Simulation summary

At the rev-vdW-DF2 level, the band of the bend of OH bonded to Si (the higher in wavenumber of 2 such; one mode per cell) at the reacting site after the step O-HfCl3* + N2H4 → O-HfCl2(NHNH2)* + HCl (earlier: HfCl4 binds at O-H and loses Cl as HCl) on (101)-oriented alpha-cristobalite SiO2 with 4.9 Q3 Si-OH surface sites per nm² (in-plane cell area of 1.6 nm²) (remark: such values missed their lab check in r2SCAN+rVV10; the product may have lower forms) shows a harmonic wavenumber of 1077 cm-1.
At the r2SCAN+rVV10 level, the band of the Si-H stretch of SiH bonded to Ge and two Si (one mode per cell) at the reacting site before the step SiH2Cl* → SiH* + HCl(g) (at two bonded surface atoms (Ge-SiH2Cl and Ge-H)) on H-terminated Si(110) (apart from the reaction site) (in-plane cell area of 1.3 nm²) shows a harmonic wavenumber of 2166 cm-1, an anharmonic wavenumber (Morse estimate) of 2087 cm-1 and a harmonic wavenumber with D in place of H of 1558 cm-1.
At the DFT (PBEsol) level, the band of the N-H stretch of hydrogen-bonded NH2 bonded to two Si (2 modes per cell) at the reacting site after the step N-MoF5* + N2H4 → N-MoF4(NHNH2)* + HF (earlier: MoF6 binds at N-H and loses F as HF; one surface proton had also moved) on β-Si3N4(0001) with 6.0 NH2 and 6.0 NH per nm² (1.5 nm² cell) (remark: such values missed their lab check in r2SCAN+rVV10; the product may have lower forms) shows a harmonic wavenumber (intensity-weighted mean) of 2795 cm-1.